Computed values

Formula & Case & Theory & Remark & Result \\
\hline
bare Ru(0001) & reaction AlH3(NMe3) → AlH2(NMe3)* + H* (AlH3(NMe3) = trihydrido(trimethylamine)aluminium) at a full inhibitor layer of butanethiol (bound by BuSH → C4H9S* + ½ H2; 5.7 per nm²), 1.57 nm² cell, gas at 10 Pa & transition-state theory on r²SCAN+rVV10 & not checked against measurements; from a constrained structure, not a true saddle; other bonds change too; the inhibitors move aside, over an unknown barrier; the top may be a constrained point on the way into the layer; with estimated vibrations & log10 of the net rate per site in s⁻¹, ignoring competing reactions (150 °C) -24.1; log10 of the net rate per site in s⁻¹, ignoring competing reactions (250 °C) -19.5; log10 of the net rate per site in s⁻¹, ignoring competing reactions (350 °C) -16.4 \\
amorphous WO3 with 4.1 OH per nm² (a model of tungsten's native oxide), carrying the product of O-H* + RuCp2 → O-Ru(C5H5)* + CpH & reaction Ru(C5H5)* + H2 → RuH* + CpH, 1.46 nm² cell, gas at 10 Pa & transition-state theory on rev-vdW-DF2//r²SCAN+rVV10 & not checked against measurements; one patch of a glass that a learned potential made; the precursor's own reaction is doubtful; the product can fall back, so it assumes a further step that takes 1 s; with estimated vibrations & log10 of the net rate per site in s⁻¹, ignoring competing reactions (150 °C) -13.9; log10 of the net rate per site in s⁻¹, ignoring competing reactions (250 °C) -13.4; log10 of the net rate per site in s⁻¹, ignoring competing reactions (350 °C) -13.1; log10 of the net rate per site in s⁻¹, ignoring competing reactions (450 °C) -12.9 \\